## pyrite-type ZnO2
DFT (r2SCAN) results
electron density-of-states effective mass: 10 m_0
effective conduction band density of states (300 K): 8.3e+20 per cm³
gap to the next-higher conduction band: 0.36 eV
effective mass of holes: 1.2 m_0
valence band DOS mass: 2.8 m_0
300 K effective density of valence-band states NV: 1.2e+20 per cm³

## Mn22FeC6 [#225]
DFT (r2SCAN) results
cell volume per atom: 10.6 Å^3/atom

## PdP2S6 [#5]
r²SCAN+rVV10 results
electron effective mass me* at 4° from a: 0.55 m_0
me* along b: 1.1 m_0
conduction-band effective mass at 4° from the normal to the (001) plane: 1.4 m_0

## NiS3O9 [#9]
r²SCAN+U shifted to the HSE06 gap results
photon energy hν at the 1 per micron onset of direct absorption: 3.69 eV
calculated offset of the absorption onset above the band gap: 0.11 eV
photon energy hν at the 10 per micron onset of direct absorption: 4.60 eV
α at 589 nm (direct transitions only): 0.00 per μm
maximum theoretical PV efficiency for a 0.5-micrometer-thick absorber (direct absorption only): 0.5 %

## Er2Zn17 [#166]
DFT (r2SCAN) results
reflectance at 450 nm: 66 %
reflectance at 550 nm: 59 %
reflectance at 633 nm: 59 %
reflectance at 650 nm: 60 %

## CoCu14Al [#38]
DFT (r2SCAN) results
magnetic moment: 0.00 μB per atom

## RaPb2Br6 [#162]
r²SCAN shifted to the HSE06 gap+SOC results
photon energy hν at the 1 per micron onset of direct absorption: 3.56 eV
calculated offset of the absorption onset above the band gap: 0.18 eV
photon energy hν at the 10 per micron onset of direct absorption: 3.84 eV
α at 589 nm (direct transitions only): 0.00 per μm
maximum theoretical PV efficiency for a 0.5-micrometer-thick absorber (direct absorption only): 1.1 %

## GdCu3(OH)6Cl3 [#164]
r²SCAN+U results
E above hull: 0.0 meV per atom
density: 4.10 g/cm^3

## CrTaSe4 [#10]
r²SCAN+rVV10 results
magnitude of CQ(Ta): 991 MHz
highest ν_NQR(Ta): 190 MHz

## LaBe3As3 [#62]
DFT (r2SCAN) results
partial DOS of La 5d states at EF per eV and La atom: 0.046
partial DOS of La 4f states at EF per eV and La atom: 0.006
partial DOS of As 4s states at EF per eV and As atom: 0.001
partial DOS of As 4p states at EF per eV and As atom: 0.017

## Nb13Rh3 [#38]
DFT (r2SCAN) results
real part of the relative permittivity at 633 nm: -12
imaginary dielectric function ε2(633 nm): 32

## Ca4PtGe3 [#25]
DFT (r2SCAN) results
unscreened plasma frequency: 3.00 eV
Fermi velocity vF (rms): 3.89 ×10⁵ m/s
λ × ρ0: 24.5 ×10⁻¹⁶ Ω m²
ωp,min: 1.50 eV
plasma frequency along the direction where it is highest: 4.36 eV
ρ0λ along the best axis: 12.7 ×10⁻¹⁶ Ω m²